Simulation summary

| crystal | method | remark | harmonic Gibbs free energy of adsorption at 10 Pa and 200 °C [eV] | harmonic Gibbs free energy of adsorption at 10 Pa and 300 °C [eV] | harmonic Gibbs free energy of adsorption at 10 Pa and 400 °C [eV] |
|---|---|---|---|---|---|
| SiCl₂(ads) on hex. MoSi₂(10-11) (Si-term.) | r²SCAN+rVV10//rev-vdW-DF2 | the same calculation in rev-vdW-DF2 missed its lab check on binding energies; some starts fell apart, so it may be short-lived | -1.42 | -1.16 | -0.90 |
| CH₃CH₂CH₂CH₃(ads) on Ru(0001) | rev-vdW-DF2 | this method missed its lab check on binding energies | 0.58 | 0.81 | 1.04 |